We ran r2SCAN with HSE06's shift on non-crystalline La16.4Sr14.8Zr9.8O59 (remark: a learned potential made the glass) and found that its computed optical band gap (Tauc) is 4.97 eV and its refractive index at 633 nm is 1.997.
We ran r2SCAN with HSE06's shift on non-crystalline Hf13.8Al12.8Ti8.9O64.5 (remark: a learned potential made the glass) and found that its computed optical band gap (Tauc) is 4.23 eV and its refractive index at 633 nm is 2.072.
When non-crystalline AsSbSe (atomic ratio As:Sb:Se = 33:16:51) is calculated with r2SCAN with HSE06's shift (remark: a learned potential made the glass; this method failed a lab check: Tauc gap, between like materials), the computed optical band gap (Tauc) is 1.28 eV.
When non-crystalline GeAsTeSe (atomic ratio Ge:As:Te:Se = 32:18:28:22) is calculated with DFT-r2SCAN (remark: a learned potential made the glass), the static relative permittivity is 18.1.